DFT results

Crystal  Symmetry  Case  experiment  Theory  Result
Ba3ZrTi2O9  Pmm2, orthorhombic  under +1.12% shear between [100] and [010]  -  DFT (PBE)  mean electron mass 0.77 electron masses
Pt2Ir2GeSi3  Pm  on the lattice of Pt2Ni2GeSi3  -  LAK  calculated band gap 0.00 eV
SnBrI  P3m1  -  -  rev-vdW-DF2  elastic constant C33 19.30 GPa; elastic constant C44 7.31 GPa
ordered Ta0.75Nb0.25Ge  Pmmm, orthorhombic  -  -  DFT (PBE)  density of states within about 0.2 eV of the Fermi level 0.667 states/eV per atom
Li2CdZnF6  R3, rhombohedral  +2.4% uniaxial deformation along [11-20]  -  DFT (PBEsol)  mean transverse strain -0.739 %
BaZnOSe  Pm, monoclinic  -  -  DFT (PBE)  hole mass (harmonic mean over directions) 0.633 m_e
half-Heusler VFeSb  -  keeping the NbFeSb lattice  -  PET-OMat-S (machine-learned potential)  bulk modulus 100 GPa
SnSi4C5  I-4  -  -  GLLB-SC  calculated band gap 2.86 eV
ZrYAg6  R-3m, rhombohedral  -  -  SevenNet-l3i5 (machine-learned potential)  elastic constant C11 131.7 GPa; elastic constant C12 68.38 GPa; elastic constant C13 55.46 GPa; elastic constant C33 85.54 GPa; elastic constant C44 14.63 GPa
Ni  Fd-3m  -  Ni (Fm-3m): density 8.908 g/cm³ (298 K)  DFT (PBE)  density 8.490 g/cm³; mean distance to the nearest neighbour 2.433 Å; lattice constant a 6.507 Å; mean distance from the Ni site to its first shell of neighbours 2.545 Å
SnWS2Se2  P3m1, trigonal  -  -  optB88-vdW  density of states within about 0.2 eV of the Fermi level 0.273 states/eV per atom; shear modulus (Hill average) 23.63 GPa; Young's modulus (Hill average) 59.28 GPa; elastic constant C11 130.4 GPa; elastic constant C12 32.97 GPa; elastic constant C13 15.32 GPa
TiWO5  I4mm, tetragonal  -  -  DFT (PBE)  calculated band gap 0.72 eV